{"compound": "methylated amorphous SiO2 as a model for SiOCH, with 2.8 Si–CH3 nm⁻² and 1.4 OH nm⁻²", "system": "triisobutylaluminium adsorbed, in-plane cell area 1.45 nm², pressure of the gas 10 Pa", "method": "transition-state theory on ωB97M-V//r2SCAN+rVV10", "remark": "not checked against measurements; crowded by its periodic images; one patch of a glass that a learned potential made; the slab may have a lower form", "log10 of the fractional coverage of physisorbed or chemisorbed intact molecules in equilibrium with the gas at 250 °C, not counting reactions": -3.4}
{"compound": "InGaZnO4 (amorphous, low density, 5.24 g/cm³)", "system": "O atom (bonded to 1 In and 2 Ga; 2.97 Å from the defect) at an O vacancy holding one H (charge +1; as H on metal; the missing O was bonded to 2 Ga and 2 Zn; nearest metals Ga at 1.8 Å, Ga at 1.9 Å, Zn at 2.6 Å, Zn at 3.3 Å and Zn at 3.6 Å)", "method": "r²SCAN", "remark": "such values missed their lab check; a learned potential made the glass", "C_Q(¹⁷O) [MHz]": 5.04, "η (EFG)": 0.42}